inverse spinel Mg2SnO4 (Imma, #74), sheared by +3% between the [010] and [001] axes; LAK; CBM effective mass 0.32 m₀
CaF2 (P42/mnm, #136), +3.6% biaxial (001) strain at constant perpendicular cell length; r2SCAN; energy difference ΔE with respect to the unstrained lattice 14.90 meV atom⁻¹; direction-averaged in-plane stress σ_ip (positive for tension) 4.567 GPa